Computed values

Calculations on the gas-phase dissociative ionization e⁻ + W(CO)4(NCMe) → W(CO)4 + MeCN⁺ + 2 e⁻ (NCMe: acetonitrile) with r2SCAN-D4//ωB97X-D3(BJ) (remark: not checked against measurements) yield a 0 K thermochemical threshold energy of 13.39 eV. With CCSD(T)//ωB97X-D3(BJ), we obtain for gas-phase dissociative attachment (e + Co(CO)₂(NO)(NH₃) → NH₃ + Co(CO)₂(NO)⁻) (remark: not checked against measurements; some of this molecule's thresholds have a large triples correction) a 0 K thermochemical threshold energy of -0.69 eV. Calculations on the gas-phase dissociative ionization Co(CO)₂(NO)(thf) + e⁻ → Co(CO)₂(NO) + C4H8O⁺ + 2 e⁻ (thf: tetrahydrofuran) with r2SCAN-D4//ωB97X-D3(BJ) (remark: not checked against measurements) yield a 0 K thermochemical threshold energy of 9.77 eV. With r2SCAN-D4//ωB97X-D3(BJ), we obtain for the gas-phase ion-pair formation e⁻ + ZrH(vinyl)3 → ZrH(vinyl)2⁺ + C2H3⁻ + e⁻ (remark: not checked against measurements) a 0 K thermochemical threshold energy of 8.97 eV. Calculations on the gas-phase dissociative electron attachment e⁻ + TeCl(NHtBu) → Te(NHtBu)⁻ + Cl with B2GP-PLYP-D3(BJ)//ωB97X-D3(BJ) (remark: not checked against measurements) yield a 0 K thermochemical threshold energy of 1.19 eV. With ωB97M-V//ωB97X-D3(BJ), we obtain for the gas-phase dissociative electron attachment e⁻ + SePhCl → SePh⁻ + Cl (remark: not checked against measurements) a 0 K thermochemical threshold energy of 0.31 eV. With PBE0-D3(BJ)//ωB97X-D3(BJ), we obtain for the gas-phase dissociative ionization e⁻ + NiMe2(tmeda) → NiMe2⁺ + tmeda + 2 e⁻ (tmeda: tetramethylethylenediamine) (remark: not checked against measurements) a 0 K thermochemical threshold energy of 9.25 eV. With B2GP-PLYP-D3(BJ)//ωB97X-D3(BJ), we obtain for the gas-phase ion-pair formation e⁻ + ScCl2(NMe2) → ScCl(NMe2)⁺ + Cl⁻ + e⁻ (remark: not checked against measurements) a 0 K thermochemical threshold energy of 7.91 eV. Calculations on the gas-phase dissociative ionization e⁻ + P(NEt2)2(OH) → P(NEt2)(OH) + NEt2⁺ (rearranged) + 2 e⁻ with B2GP-PLYP-D3(BJ)//ωB97X-D3(BJ) (remark: not checked against measurements) yield a 0 K thermochemical threshold energy of 8.06 eV. Calculations on the gas-phase ion-pair formation e⁻ + HfCl4(NCMe) → HfCl4⁻ + MeCN⁺ + e⁻ (NCMe: acetonitrile) with CCSD(T)//ωB97X-D3(BJ) (remark: not checked against measurements) yield a 0 K thermochemical threshold energy of 11.74 eV. Calculations on the gas-phase ion-pair formation e⁻ + AsMe2(OiPr) → AsMe(OiPr)⁺ + CH3⁻ + e⁻ with r2SCAN-D4//ωB97X-D3(BJ) (remark: not checked against measurements) yield a 0 K thermochemical threshold energy of 9.73 eV. Calculations on the gas-phase dissociative ionization e⁻ + Sc(NHMe)3 → Sc(NHMe)2 + NHMe⁺ (rearranged) + 2 e⁻ with PBE0-D3(BJ)//ωB97X-D3(BJ) (remark: not checked against measurements) yield a 0 K thermochemical threshold energy of 9.94 eV. With PBE0-D3(BJ)//ωB97X-D3(BJ), we obtain for the gas-phase ion-pair formation e⁻ + BMe2(CH2Ph) → BMe2⁺ + CH2Ph⁻ + e⁻ (remark: not checked against measurements) a 0 K thermochemical threshold energy of 9.01 eV. With B2GP-PLYP-D3(BJ)//ωB97X-D3(BJ), we obtain for the gas-phase dissociative ionization e⁻ + WCl5(OSiMe3) → WCl5⁺ + OSiMe3 + 2 e⁻ (remark: not checked against measurements) a 0 K thermochemical threshold energy of 12.32 eV. Calculations on the gas-phase dissociative ionization e⁻ + MgPhCl → MgCl + Ph⁺ + 2 e⁻ with PBE0-D3(BJ)//ωB97X-D3(BJ) (remark: not checked against measurements) yield a 0 K thermochemical threshold energy of 11.15 eV. Calculations on F⁻ production by DEA to gas-phase GeF₄(OH₂) with GeF₃(OH₂) as the neutral fragment with CCSD(T)//ωB97X-D3(BJ) (remark: not checked against measurements) yield a 0 K thermochemical threshold energy of 2.03 eV. With CCSD(T)//ωB97X-D3(BJ), we obtain for the gas-phase dissociative ionization e⁻ + Mo(NtBu)(NH2) → Mo(NH2) + NtBu⁺ (rearranged) + 2 e⁻ (remark: not checked against measurements; a structure keeps a stray imaginary mode) a 0 K thermochemical threshold energy of 11.14 eV. Calculations on the gas-phase dissociative electron attachment e⁻ + La(NH2)(NEtMe)2 → La(NH2)(NEtMe)⁻ + NEtMe with r2SCAN-D4//ωB97X-D3(BJ) (remark: not checked against measurements) yield a 0 K thermochemical threshold energy of 2.75 eV. Calculations on the gas-phase ion-pair formation e⁻ + MoO2(NMe2)2 → MoO2(NMe2)⁻ + NMe2⁺ (rearranged) + e⁻ with ωB97M-V//ωB97X-D3(BJ) (remark: not checked against measurements; far from the other functionals) yield a 0 K thermochemical threshold energy of 7.38 eV. With CCSD(T)//ωB97X-D3(BJ), we obtain for the gas-phase ion-pair formation e⁻ + Ni(CO)2(CNMe) → Ni(CO)2⁺ + CNMe⁻ (as loosely held pieces) + e⁻ (CNMe: methyl isocyanide) (remark: not checked against measurements; some of this molecule's thresholds have a large triples correction) a 0 K thermochemical threshold energy of 9.70 eV. Calculations on the gas-phase dissociative ionization e⁻ + IrMe(CO)3 → Ir(CO)3 + CH3⁺ + 2 e⁻ with CCSD(T)//ωB97X-D3(BJ) (remark: not checked against measurements) yield a 0 K thermochemical threshold energy of 12.67 eV. Calculations on the TaF₃(OH)⁺ + F + 2e⁻ channel in electron ionization of gaseous TaF₄(OH) with CCSD(T)//ωB97X-D3(BJ) (remark: not checked against measurements) yield a 0 K thermochemical threshold energy of 13.02 eV. With PBE0-D3(BJ)//ωB97X-D3(BJ), we obtain for the gas-phase dissociative electron attachment e⁻ + Mg(OiPr)2 → Mg(OiPr) + OiPr⁻ (remark: not checked against measurements) a 0 K thermochemical threshold energy of 2.19 eV. Calculations on the gas-phase ion-pair formation e⁻ + Sn(hmds)(OH) → Sn(OH)⁺ + hmds⁻ + e⁻ (hmds: bis(trimethylsilyl)amido) with r2SCAN-D4//ωB97X-D3(BJ) (remark: not checked against measurements) yield a 0 K thermochemical threshold energy of 7.68 eV. With r2SCAN-D4//ωB97X-D3(BJ), we obtain for the gas-phase dissociative ionization e⁻ + Sc(OH)(OEt)2 → Sc(OEt)2 + OH⁺ + 2 e⁻ (remark: not checked against measurements) a 0 K thermochemical threshold energy of 18.25 eV. With ωB97M-V//ωB97X-D3(BJ), we obtain for the gas-phase dissociative ionization e⁻ + In(NMe2)3 → In(NMe2)2 + NMe2⁺ (rearranged) + 2 e⁻ (remark: not checked against measurements) a 0 K thermochemical threshold energy of 8.13 eV. Calculations on the electron-impact fragmentation of Fe(C₆H₆)(C₄H₆) gas into the anion Fe(C₄H₆)⁻ and the cation C₆H₆⁺ (ligand: butadiene) with B2GP-PLYP-D3(BJ)//ωB97X-D3(BJ) (remark: not checked against measurements; the double hybrid and the other functionals disagree; a ground state's spin is unsure) yield a 0 K thermochemical threshold energy of 12.09 eV. With ωB97M-V//ωB97X-D3(BJ), we obtain for the gas-phase ion-pair formation e⁻ + LaCp2Br → LaCp2⁺ + Br⁻ + e⁻ (remark: not checked against measurements) a 0 K thermochemical threshold energy of 6.12 eV. With CCSD(T)//ωB97X-D3(BJ), we obtain for the gas-phase reaction Ti(iPr)Cl₃ + e⁻ → TiCl₃⁺ + iPr• + 2 e⁻ (remark: not checked against measurements; some of this molecule's thresholds have a large triples correction) a 0 K thermochemical threshold energy of 11.12 eV. With CCSD(T)//ωB97X-D3(BJ), we obtain for the gas-phase dissociative ionization e⁻ + BH(iPr)2 → BH(iPr)⁺ (rearranged) + iPr + 2 e⁻ (remark: not checked against measurements) a 0 K thermochemical threshold energy of 10.84 eV. With r2SCAN-D4//ωB97X-D3(BJ), we obtain for the gas-phase dissociative ionization e⁻ + BMe2(dmae) → BMe(dmae)⁺ + CH3 + 2 e⁻ (dmae: 2-dimethylaminoethoxo) (remark: not checked against measurements) a 0 K thermochemical threshold energy of 7.61 eV. Calculations on the gas-phase dissociative electron attachment e⁻ + NbF5(NMe3) → NbF4(NMe3)⁻ + F with PBE0-D3(BJ)//ωB97X-D3(BJ) (remark: not checked against measurements) yield a 0 K thermochemical threshold energy of 4.64 eV.